{"formula": "CuGa₃As₂Te₂(001)", "sg": "P-4m2, no. 115", "xc": "HSE06, as a correction to r2SCAN+rVV10", "HSE06 depth of the valence band maximum below the vacuum level [eV]": 4.78, "E_vac − EC (HSE06) [eV]": 3.70}
{"formula": "MgCd₂S₃(100)", "sg": "Cmc2₁, no. 36", "xc": "HSE06, as a correction to r2SCAN+rVV10", "HSE06 depth of the valence band maximum below the vacuum level [eV]": 7.07, "hybrid-functional (HSE06) electron affinity at the most stable facet [eV]": 4.09}
{"formula": "spinel manganese chromite(100)", "xc": "HSE06, as a correction to r2SCAN+rVV10", "HSE06 depth of the valence band maximum below the vacuum level [eV]": 5.27, "hybrid-functional (HSE06) electron affinity at the most stable facet [eV]": 1.46}
{"formula": "Hg₂TeCl₃(10-2)", "sg": "P2₁/c, no. 14", "xc": "HSE06, as a correction to r2SCAN+rVV10", "HSE06 depth of the valence band maximum below the vacuum level [eV]": 7.47, "E_vac − EC (HSE06) [eV]": 4.45}